Simulation summary

Task: estimate the AM05 result for MnFeZnAl3 intermetallic (I4/mmm, tetragonal) (lattice fixed to that of MnFeAgAl3).
Answer: net spin moment 0.42 μB per atom

Q: What does revTPSS give for Mn2N (dimanganese nitride) (Pnnm, orthorhombic)?
A: The net spin moment is 1.49 μB per atom.

Task: estimate the r2SCAN+SOC result for Mg2YFe2 (I4/mmm).
Answer: net spin moment 0.82 μB per atom

Task: estimate the rMS-RPBEl result for MgNbCuNi (F-43m) (on the lattice of MgNbIrNi).
Answer: net spin moment 0.00 μB per atom

Task: estimate the DFT-HSE06 result for the barium nickel lead oxide BaNi2Pb2O7 (I4/mmm, tetragonal) (lattice fixed to that of BaNi2Sn2O7).
Answer: net spin moment 0.33 μB per atom

Task: estimate the DFT (LDA) result for FePd2Cu intermetallic (P4/mmm, tetragonal).
Answer: net spin moment 0.87 μB per atom

Task: estimate the DFT-PBEsol result for Mn5Ga intermetallic (Cmmm, orthorhombic).
Answer: net spin moment 0.57 μB per atom

Q: What does DFT-HSE06 give for MnFeZn2 intermetallic (Fm-3m, cubic)?
A: The net spin moment is 1.67 μB per atom.

Task: estimate the DFT-PBEsol result for NbCoNiAl intermetallic (F-43m, cubic).
Answer: net spin moment 0.19 μB per atom

Q: What does DFT-r2SCAN give for BaMn2Pb2 intermetallic (Fmmm, orthorhombic)?
A: The net spin moment is 1.63 μB per atom.

Task: estimate the DFT (LDA) result for C2MgMnO6 (R-3, rhombohedral) (-1.5% (10-10) biaxial strain).
Answer: net spin moment 0.50 μB per atom

Task: estimate the DFT (LDA) result for the cesium rhodium fluoride CsRhF6 (R-3, rhombohedral).
Answer: net spin moment 0.25 μB per atom

Q: What does PBEsol+SOC give for the magnesium titanium niobium oxide Mg2TiNbO6 (R3, rhombohedral)?
A: The net spin moment is 0.10 μB per atom.

Q: What does PBEsol+U give for NiO (R-3m) (-3% uniaxial strain along [1-100])?
A: The net spin moment is 0.00 μB per atom.

Task: estimate the DFT-r2SCAN result for OSe2VY (C2/m, monoclinic).
Answer: net spin moment 0.40 μB per atom

Task: estimate the DFT-PBEsol result for CoPt4Ni intermetallic (P4/mmm, tetragonal) (+1.5% strain applied along the [100] axis).
Answer: net spin moment 0.67 μB per atom